Si: the Si(001) surface with 2 C and 1 O added, structure bc565f by r2SCAN -> net change in energy since the start -2.78 eV
HfO2: monoclinic HfO2 with 1 Al and 1 N added, and 1 Hf and 2 O removed, in charge state −2, structure bda3d6 by PBEsol -> net change in energy since the start -0.10 eV